Q: What does r²SCAN give for PbIr₂O₆ [P-31m]?
A: The iridium electric field gradient (Vzz) is 5.06 ×10²¹ V/m², the asymmetry parameter of the electric field gradient at Ir is 0.00, the magnitude of the Ir quadrupole coupling constant is 99.8 MHz and the highest NQR transition frequency for Ir is 49.9 MHz.

Q: What does r²SCAN give for Ta₂Co₂Au [P4/mbm]?
A: The gold electric field gradient (Vzz) is 23.1 ×10²¹ V/m², the asymmetry parameter of the electric field gradient at Au is 0.00, the magnitude of the Au quadrupole coupling constant is 305 MHz and the highest NQR transition frequency for Au is 153 MHz.

Q: What does r²SCAN give for BaIrN [P4₂/mmc]?
A: The iridium electric field gradient (Vzz) is -56.1 ×10²¹ V/m² and the asymmetry parameter of the electric field gradient at Ir is 0.13.

Q: What does r²SCAN give for Li₆Ir₂O₇ [P-1]?
A: The iridium electric field gradient (Vzz) is -26.4 ×10²¹ V/m², the asymmetry parameter of the electric field gradient at Ir is 0.51, the magnitude of the Ir quadrupole coupling constant is 520 MHz and the highest NQR transition frequency for Ir is 271 MHz.

Q: What does r²SCAN give for CsOsO₄ [I4₁/a]?
A: The osmium electric field gradient (Vzz) is -12.8 ×10²¹ V/m² and the asymmetry parameter of the electric field gradient at Os is 0.00.

Task: estimate the r2SCAN+rVV10 result for CsRbHgBr4 [P21/m].
Answer: mercury electric field gradient (Vzz) -6.30 ×10²¹ V/m², asymmetry parameter of the electric field gradient at Hg 0.39, magnitude of the Hg quadrupole coupling constant 59.0 MHz and highest NQR transition frequency for Hg 30.2 MHz

Q: What does r²SCAN give for LaPt₆B₂ [P6/mmm]?
A: The platinum electric field gradient (Vzz) is 21.2 ×10²¹ V/m² and the asymmetry parameter of the electric field gradient at Pt is 0.15.

Q: What does r²SCAN give for NbMnNiIr [Pmmm]?
A: The iridium electric field gradient (Vzz) is -6.56 ×10²¹ V/m², the asymmetry parameter of the electric field gradient at Ir is 0.54, the magnitude of the Ir quadrupole coupling constant is 129 MHz and the highest NQR transition frequency for Ir is 67.8 MHz.

Task: estimate the r²SCAN result for Y₂Ni₃AuSi₄ [P-4m2].
Answer: gold electric field gradient (Vzz) -5.85 ×10²¹ V/m², asymmetry parameter of the electric field gradient at Au 0.00, magnitude of the Au quadrupole coupling constant 77.4 MHz and highest NQR transition frequency for Au 38.7 MHz

Q: What does r²SCAN give for Sc3Au2Ga4 [C2/m]?
A: The gold electric field gradient (Vzz) is 34.2 ×10²¹ V/m², the asymmetry parameter of the electric field gradient at Au is 0.17, the magnitude of the Au quadrupole coupling constant is 453 MHz and the highest NQR transition frequency for Au is 227 MHz.

Q: What does r2SCAN+rVV10 give for BaAuS6 [P-1]?
A: The gold electric field gradient (Vzz) is 27.9 ×10²¹ V/m² and the asymmetry parameter of the electric field gradient at Au is 0.37.

Q: What does r²SCAN give for BaIrO₄ [P-1]?
A: The iridium electric field gradient (Vzz) is -26.8 ×10²¹ V/m² and the asymmetry parameter of the electric field gradient at Ir is 0.86.

Q: What does r²SCAN give for SrAuF6 [P-1]?
A: The gold electric field gradient (Vzz) is -22.4 ×10²¹ V/m² and the asymmetry parameter of the electric field gradient at Au is 0.19.

Q: What does r²SCAN give for Nb₂RhAu [P4/mmm]?
A: The gold electric field gradient (Vzz) is -8.17 ×10²¹ V/m², the asymmetry parameter of the electric field gradient at Au is 0.00, the magnitude of the Au quadrupole coupling constant is 108 MHz and the highest NQR transition frequency for Au is 54.0 MHz.

Task: estimate the r²SCAN result for Y₄IrSe₃ [Cmmm].
Answer: iridium electric field gradient (Vzz) 11.2 ×10²¹ V/m², asymmetry parameter of the electric field gradient at Ir 0.87, magnitude of the Ir quadrupole coupling constant 221 MHz and highest NQR transition frequency for Ir 123 MHz

Task: estimate the r²SCAN result for FeNiIr [Imm2].
Answer: iridium electric field gradient (Vzz) 8.39 ×10²¹ V/m², asymmetry parameter of the electric field gradient at Ir 0.91, magnitude of the Ir quadrupole coupling constant 166 MHz and highest NQR transition frequency for Ir 93.5 MHz

Task: estimate the r2SCAN+rVV10 result for Ba6InN [C2/m].
Answer: indium electric field gradient (Vzz) -7.88 ×10²¹ V/m², asymmetry parameter of the electric field gradient at In 0.65, magnitude of the In quadrupole coupling constant 147 MHz, highest NQR transition frequency for In 23.7 MHz, nitrogen electric field gradient (Vzz) -0.85 ×10²¹ V/m² and asymmetry parameter of the electric field gradient at N 0.16

Task: estimate the r²SCAN result for Ti3Rh2Pt [Cmmm].
Answer: platinum electric field gradient (Vzz) 6.10 ×10²¹ V/m² and asymmetry parameter of the electric field gradient at Pt 0.08

Q: What does r²SCAN give for YbHg₃ [P6₃/mmc]?
A: The mercury electric field gradient (Vzz) is 10.3 ×10²¹ V/m², the asymmetry parameter of the electric field gradient at Hg is 0.25, the magnitude of the Hg quadrupole coupling constant is 96.6 MHz and the highest NQR transition frequency for Hg is 48.8 MHz.

Task: estimate the r²SCAN result for Ag₂AuAlF₆ [C2/m].
Answer: gold electric field gradient (Vzz) 11.7 ×10²¹ V/m², asymmetry parameter of the electric field gradient at Au 0.86, magnitude of the Au quadrupole coupling constant 155 MHz and highest NQR transition frequency for Au 86.6 MHz

Q: What does r²SCAN give for KAuS₅ [Ibam]?
A: The gold electric field gradient (Vzz) is -48.9 ×10²¹ V/m², the asymmetry parameter of the electric field gradient at Au is 0.14, the magnitude of the Au quadrupole coupling constant is 647 MHz and the highest NQR transition frequency for Au is 325 MHz.

Task: estimate the r²SCAN result for Sc₃RhPdPtGa₃ [P-6].
Answer: platinum electric field gradient (Vzz) 41.9 ×10²¹ V/m² and asymmetry parameter of the electric field gradient at Pt 0.00

Task: estimate the r²SCAN result for Ti₂Ir₂Sn [P4/mbm].
Answer: iridium electric field gradient (Vzz) -10.8 ×10²¹ V/m² and asymmetry parameter of the electric field gradient at Ir 0.65

Q: What does r²SCAN give for Zr₂Fe₃Ir [R-3m]?
A: The iridium electric field gradient (Vzz) is -19.8 ×10²¹ V/m², the asymmetry parameter of the electric field gradient at Ir is 0.00, the magnitude of the Ir quadrupole coupling constant is 390 MHz and the highest NQR transition frequency for Ir is 195 MHz.